bcc Mo bicrystal with Au at its Σ3 (110) twist boundary, one solute atom per 0.84 nm² / DFT-r2SCAN (remark: not checked against measurements) / free-surface segregation energy from a substitutional site in bulk Mo (negative if bound) (solute left where the cleavage finds it): -1.72 eV